First-principles data

optB88-vdW on rev-vdW-DF2 geometries run on clean Cu(111), ordered monolayer of the thiol C6HF5S (R-SH → RS* + ½ H2, R = pentafluorophenyl), grafting density 3.04 molecules/nm², 1 per simulation cell (remark: not checked against measurements; without the metal adatoms that real thiolates bind) finished: ΔE_rxn per molecule (vs uncoated surface + gas, negative if favourable) = -1.56 eV
r2SCAN run on O at the Σ7 (213̄0) symmetric tilt boundary about [0001] in hcp Ru, interstitial occupancy, solute areal density of 3.28×10¹⁴ cm⁻² finished: minimum O-Ru distance = 1.97 Å, Bader charge on the oxygen solute = -1.01 e, normal expansion relative to the clean grain boundary = 0.13 Å
PBEsol run on charge-compensated Sr-doped tetragonal Hf₀.₅Zr₀.₅O₂ (P42/nmc) with Sr on 6.25% of cation sites and vacancies on 3.12% of O sites, εxx = εyy = -2% referred to the polar phase's (001) plane, this phase's own lowest-energy orientation, one SQS realization, Hf₁₅Zr₁₅Sr₂O₆₂ (remark: not checked against measurements; the tetragonal cell is distorted, and is tetragonal only on average) finished: tr(ε∞)/3 = 5.22
r2SCAN run on Cu at the Σ3 symmetric tilt boundary with (112) boundary plane and [11̄0] tilt axis in fcc Rh, one segregated atom for every 0.71 nm² of boundary (remark: only its sign was checked against measurements) finished: Rice-Wang strengthening energy per solute atom (positive = strengthening, negative = embrittling), solute left at its as-cleaved site = -0.21 eV, change in work of separation per unit area (solute left in its as-cleaved position) = -0.05 J/m²
rev-vdW-DF2 with HSE06 band edges run on triclinic ordered Hf₀.₅Zr₀.₅O₂ in P1̄, Hᵢ, ordered alloy, elemental reference states for all atomic chemical potentials (remark: a lower state may be missing; not checked against measurements) finished: formation energy (EF = Eg/2) = 0.16 eV, most stable charge state with the Fermi level at midgap = 1 e
r2SCAN-D4/SMD//B3LYP-D4 run on aqueous Si–Si hydrolysis of the silicon model cluster SiH₂(SiH₃)–SiH₃, extra explicit H2O: 3, medium: pure water, mechanism: direct with no adduct (remark: this method missed its lab check) finished: Gibbs free energy of activation ΔG‡ at 25 °C for the greatest climb from the reactants or any previously reached minimum = 124.9 kJ mol⁻¹, log₁₀(k_TST/s⁻¹) per bond (pure H₂O, 25 °C) = -9.1
HISS run on monoclinic HfO2 in P21/c, interstitial N, net spin 1 μB at charge -2 and 0 μB at charge -3 (remark: one charge is never the lowest (negative U); the same atoms are lower as another defect; this method missed its lab check) finished: charge-state transition level (−2/−3) referenced to the VBM = 3.74 eV, charge-state transition level (−2/−3) under the CBM = 2.84 eV
RPBE on rescaled PBEsol geometries run on cubic tungsten (W) in Im3̄m, (320) face, unreconstructed (110) vicinal (remark: not checked against measurements) finished: surface formation energy = 3.42 J/m² [measured: W (Im-3m): mean surface energy 2.8 J/m² (solid-vapor surface)]
r2SCAN+rVV10 run on initially bare AlN(10-10), after adsorbing 4.3 HCl per nm², removal of one surface atom as AlCl3(g), 0.93 nm² cell (remark: not checked against measurements; an upper bound) finished: removal energy at the easiest site found, with any ligands taken from the surface = 7.47 eV
HSE06 on r2SCAN geometries run on a-In-Ga-O (cation ratio In:Ga = 1:5), O atom (bonded to 3 Ga; 2.62 Å from the defect) at an O vacancy (charge 0; the missing O was bonded to 4 Ga; nearest metals Ga at 1.3 Å, Ga at 1.6 Å, Ga at 2.3 Å, Ga at 2.3 Å and Ga at 3.4 Å) (remark: such values missed their lab check; a learned potential made the glass) finished: nuclear quadrupole coupling constant C_Q of ¹⁷O = 5.77 MHz
r2SCAN + Boltzmann transport with a constant mean free path run on BaIr2In9 in P6/mmm, r2SCAN structure (remark: this method missed its lab check) finished: ordinary Hall coefficient R0 at 295 K in a weak field parallel to a (negative for electron-like carriers) = 14.4 ×10⁻¹⁰ m³/C, weak-field ordinary Hall constant at 295 K for a c-axis field (positive if hole-like) = 5.43 ×10⁻¹⁰ m³/C, directional mean of the ordinary Hall coefficient for ωcτ ≪ 1 at 295 K (RH < 0 for electrons) = 11.4 ×10⁻¹⁰ m³/C
ωB97M-V//ωB97X-D3(BJ) run on GeCl₂⁻ formation by DEA to GeCl₂(py) with loss of pyridine in the gas phase, py: pyridine (remark: not checked against measurements) finished: Eth (thermochemical, 0 K) = -0.46 eV
rev-vdW-DF2 run on SiH3(NiPr2) adsorbed on Mo(110), with half a layer of O in threefold hollows (2×1), coverage 0.89 per nm², intact (remark: not checked against measurements; at best metastable, as a reacted form is lower in r2SCAN+rVV10) finished: adsorption energy (negative if bound) = -1.04 eV
rev-vdW-DF2 run on CO2 adsorbed on Co/Si-terminated CoSi2(110) finished: nearest-neighbour O_ads–Si_surf distance = 1.84 Å, nearest-neighbour C_ads–Co_surf distance = 1.86 Å, nearest-neighbour C_ads–Si_surf distance = 2.29 Å, d(O–C) in the adsorbate = 1.32 Å
r2SCAN+rVV10 run on polar Pca2₁ Hf₀.₅Zr₀.₅O₂ with cation-site V and anion-site N fractions of 6.25% and 3.12% respectively, fully relaxed, single Hf₁₅Zr₁₅V₂O₆₂N₂ SQS finished: crystal density = 8.027 g/cm3, effective polar phonon wavenumber = 301 1/cm
r2SCAN run on amorphous InGaZnO_x (In/Ga/Zn molar ratio 4/2/3), In atom (bonded to 5 O; 2.55 Å from the defect) at interstitial H (charge -1; as a hydroxyl; nearest metals In at 2.6 Å, In at 2.7 Å, In at 2.8 Å, In at 2.8 Å and Zn at 3.1 Å) (remark: such values missed their lab check, which had only other elements; a learned potential made the glass; it may ionize in a larger cell; metals trap two of the electrons, and in HSE06 such forms are almost never as stable as charge +1; includes a lasting rearrangement of the glass) finished: quadrupole coupling constant C_Q of ¹¹⁵In = 363 MHz, EFG asymmetry parameter η = 0.31
HSE06-D3(BJ)//r2SCAN+rVV10 run on amorphous SiO₂ surface with an OH density of 4.1 nm⁻², MoF6 adsorbed on a full inhibitor layer of trimethoxy(propyl)silane (bound by Si(nPr)(OMe)3 + H* → SiC5H13O2* + CH4O; 2.8 per nm²), less one molecule per cell,, slab cell with a surface area of 1.45 nm² (remark: not checked against measurements; one patch of a glass that a learned potential made; the slab has a lower form) finished: molecular ΔE_ads (negative for binding) = -0.53 eV
HSE06 on r2SCAN+rVV10 geometries run on (101̄0) 180° domain wall in wurtzite CdS, IDB* zigzag inversion domain boundary, -3% biaxial strain perpendicular to the c axis (remark: not checked against measurements) finished: domain wall energy = 114.8 mJ/m², domain-wall motion barrier per unit wall area = 229.8 mJ/m²
LDA run on calcium-doped Hf₀.₅Zr₀.₅O₂ in the polar Pca2_1 phase, Ca on 6.25% of cation sites with compensating V_O on 3.12% of O sites, zero pressure, single Hf₁₅Zr₁₅Ca₂O₆₂ SQS realization, uniform (no nucleation or domain walls) switching via Pbcm with through-plane O displacement past the cations (remark: not checked against measurements) finished: energy barrier to polarisation reversal, ΔEb = 142.4 meV per formula unit, energy difference between the reversed and initial states at fixed dopant positions = 1.1 meV per formula unit, ½ΔP on switching, c-axis component = 64.2 μC/cm²
r2SCAN run on orthorhombic titanium disilicide (TiSi₂) in Fddd, P trapped at a vacancy of Si, P coordination: 5 Ti + 9 Si, incl. E_f of the Si vacancy, μ_P from P2(g), μ_Si from elemental Si (remark: not checked against measurements) finished: solution energy E_sol excluding zero-point energy = -1.45 eV, solution energy E_sol including zero-point energy = -1.43 eV
r2SCAN run on tetragonal hafnium silicate (HfSiO₄) in I4₁/amd, Ti diffusing interstitially, path: the lowest for long-range travel along one line, charge +2 (remark: not checked against measurements) finished: migration barrier = 0.28 eV, activation volume for migration (positive when the barrier increases with pressure) = 0.7 Å³
HSE06 run on diamond cubic Si in Fd-3m, Cu on Si's site, net spin 0 μB at charge -1 and 1 μB at charge -2 (remark: the spin is unsure; such values missed their lab check) finished: reorganisation energy λ for q = -1, starting at the q = -2 equilibrium geometry = 0.11 eV, SHR in charge state -1, from the geometry of charge state -2 = 4.9, energy of the effective phonon mode at charge -1, 1D configuration coordinate for the -1/-2 transition = 22 meV, reorganisation energy λ for q = -2, starting at the q = -1 equilibrium geometry = 0.11 eV, SHR in charge state -2, from the geometry of charge state -1 = 5.0, energy of the effective phonon mode at charge -2, 1D configuration coordinate for the -1/-2 transition = 21 meV
r2SCAN+rVV10 run on polar Pca2₁ ZrO₂ with cation-site Ga and anion-site F fractions of 12.5% and 6.25% respectively, fully relaxed, single Zr₂₈Ga₄O₆₀F₄ SQS finished: average clamped static dielectric constant = 29.0, κ along the long axis a (static, fixed strain) = 20.5, b-axis static k value at fixed strain = 26.2, ε33^S (static, polar axis c) = 40.1
ωB97M-V//ωB97X-D3(BJ) run on gas-phase dissociation ZrCl3(acac)⁺ → ZrCl3⁺ + acac, acac: acetylacetonato (remark: not checked against measurements) finished: dissociation energy at 0 K = 3.93 eV